DFT results

When a neutral Sc-on-Ga antisite (Sc<sub>Ga</sub>) in cubic Ga<sub>2</sub>Sc<sub>6</sub>O (No. 225) (vs. pure elements, 36 atoms/cell) is calculated with PET-MAD-S 1.6 (machine-learned potential), the energy of formation is 2.26 eV. When a neutral native Mg interstitial (Mg<sub>i</sub>) in rhombohedral AgMg<sub>2</sub>O<sub>6</sub>I (No. 146) (vs. pure elements, 40 atoms/cell) is calculated with r2SCAN, the energy of formation is -2.80 eV. When a neutral Se vacancy (site 4 of 7) in Sn2Ge6Se7Te (Pm) (32-atom cell, from the pure elements) is calculated with HSE06 (remark: doubtful: it includes the strain energy of another functional's geometry), the energy of formation is 2.54 eV. When neutral H in an interstitial position (H<sub>i</sub>) in tetragonal Sn<sub>8</sub>La<sub>2</sub>Mg (No. 123) (vs. pure elements, 33 atoms/cell) is calculated with optB88-vdW (remark: doubtful: it includes the strain energy of another functional's geometry), the energy of formation is 0.58 eV. We ran PBEsol on a neutral Zn-on-Ti antisite in HfTi2Zn3 (P4/mmm) (24-atom cell, from the pure elements) and found that its energy of formation is 0.54 eV. We ran LDA on a neutral Te vacancy defect (Vac<sub>Te</sub>) (site 2 of 2) in monoclinic PtHf<sub>3</sub>S<sub>4</sub>Te<sub>4</sub> (No. 10) (vs. pure elements, 24 atoms/cell) (remark: doubtful: it includes the strain energy of another functional's geometry) and found that its energy of formation is 2.67 eV. We ran TM on a neutral In vacancy defect (Vac<sub>In</sub>) in a sheet of InSb<sub>2</sub>Se (vs. pure elements, 36 atoms/cell) (remark: doubtful: it includes the strain energy of another functional's geometry) and found that its energy of formation is 1.41 eV. When a neutral Hg-on-Zn antisite (site 2 of 3) in Cd2HgZn3S6 (P3m1) (36-atom cell, from the pure elements) is calculated with PBEsol, the energy of formation is 1.16 eV. When a neutral Ag interstitial in Ca3Pd7Ag2 (C2/m) (36-atom cell, from the pure elements) is calculated with PET-OMat-S (machine-learned potential), the energy of formation is 1.05 eV. We ran PBEsol on a neutral Cd-on-Mg antisite (Cd<sub>Mg</sub>) (site 2 of 2) in monoclinic HgCdMgS<sub>3</sub> (No. 8) (vs. pure elements, 24 atoms/cell) and found that its energy of formation is 1.55 eV. When a neutral Se-on-Ni antisite in a sheet of NiSe2 (36-atom cell, Se-rich) is calculated with HSE06, the energy of formation is 1.14 eV. When a neutral H interstitial in Ca2Pd3Au (R-3m) (24-atom cell, from the pure elements) is calculated with PET-OMat-S (machine-learned potential), the energy of formation is 0.05 eV. When a neutral Rh vacancy defect (Vac<sub>Rh</sub>) (next to 1 Pd and 11 Rh) in tetragonal PdRh<sub>8</sub> (No. 139) (rhodium-rich, 27 atoms/cell) is calculated with r2SCAN, the energy of formation is 1.83 eV. When a neutral Pd vacancy defect (Vac<sub>Pd</sub>) (site 1 of 5) in tetragonal CuPd<sub>12</sub>Sb<sub>3</sub> (No. 123) (vs. pure elements, 32 atoms/cell) is calculated with PBEsol, the energy of formation is 1.48 eV. We ran r2SCAN on a neutral Ga vacancy defect (Vac<sub>Ga</sub>) (site 3 of 3) in tetragonal Ga<sub>4</sub>Zn<sub>3</sub>PtSr<sub>2</sub> (No. 115) (vs. pure elements, 30 atoms/cell) and found that its energy of formation is 1.30 eV. When a neutral S vacancy defect (Vac<sub>S</sub>) (site 4 of 7) in trigonal Zn<sub>7</sub>CdS<sub>7</sub>Se (No. 156) (vs. pure elements, 48 atoms/cell) is calculated with r2SCAN, the energy of formation is 4.27 eV.